Simulation summary

## Ni<sub>2</sub>NbHf [#123], at 3 GPa
PBEsol results
frequency of the lowest Γ-point optical mode (negative values denote imaginary frequencies): 100.9 cm^-1

## Sn2Ge2SeSTe2 [No. 6], +3% biaxial strain in the (001) plane, other dimensions held
LDA results
theoretical bandgap: 0.22 eV